Formula  Case  Theory  Remark  log10 of the uptake rate ratio of Ru(0001) to SiOCH at 150 °C
bare Ru(0001) versus methylated amorphous SiO₂ (a model of SiOCH), with 2.8 Si-CH₃ and 1.4 OH per nm²  initial uptake of tricarbonyl(trimethylenemethane)ruthenium after the inhibitor 1,3-dimethylimidazol-2-ylidene (100 Pa; a full layer wherever it stays), precursor pressure at the surface 10 Pa  transition-state theory on r2SCAN+rVV10 (no better than guessing on published processes)  this method missed its lab check on sticking probabilities; first steps on ideal surfaces, not a film's selectivity; one patch of a glass that a learned potential made; the slab may have a lower form; this approach missed its lab check on selectivity; uptake on Ru(0001) may be too low; uptake on SiOCH may be too low  -36.3